DFT results

r²SCAN run on Ga4Se3S2 (C2/m) finished: E_f = -0.52 eV per atom
optB88-vdW run on InAl5P3Bi3 (#156) (remark: doubtful: it includes the strain energy of another functional's geometry) finished: E_f = -0.17 eV per atom